{"formula": "TiSrN2", "sg": "I-42d, no. 122", "xc": "r2SCAN", "static permittivity": 17.2}
{"formula": "LuO2", "sg": "C2/m", "xc": "r2SCAN", "static permittivity": 10.6}
{"formula": "Ag6SrF8", "sg": "R-3, no. 148", "case": "+1.5% [1-100] uniaxial strain", "xc": "PBEsol", "remark": "doubtful", "static permittivity": 12.1}
{"formula": "HgZn3Se4", "sg": "P-43m", "xc": "PBEsol", "remark": "doubtful: two programs disagree under PBEsol", "static permittivity": 13.4}
{"formula": "RbNa4CuO2Se", "sg": "P4/mmm", "xc": "r2SCAN", "static permittivity": 8.6}
{"formula": "YGaAl3N5", "sg": "Imm2", "case": "+1.5% biaxial strain in the (100) plane, other dimensions held", "xc": "r2SCAN", "static permittivity": 10.6}
{"formula": "NaSr2AcTe2Se2", "sg": "P2/m", "case": "+2% uniaxial strain along [010]", "xc": "PBEsol", "remark": "doubtful", "static permittivity": 15.1}
{"formula": "Zn2Cd2Mg2SO5", "sg": "C2, no. 5", "xc": "r2SCAN", "remark": "doubtful", "static permittivity": 8.9}
{"formula": "rock-salt barium oxide", "sg": "Fm-3m, no. 225", "case": "-1.2% equibiaxial strain in (001)", "xc": "r2SCAN", "static permittivity": 77.8, "observed": "unstrained BaO (Fm-3m): static permittivity 34 (at 248 and 333 K, 600 MHz)"}
{"formula": "In2AlGaB2N6", "sg": "P1", "case": "at 4.5 GPa", "xc": "r2SCAN", "static permittivity": 11.2}
{"formula": "TlLiRb2Cl6", "sg": "Fm-3m, no. 225", "xc": "PBEsol", "static permittivity": 17.0}
{"formula": "BaCa3S4", "sg": "Cmmm", "xc": "r2SCAN", "static permittivity": 12.9}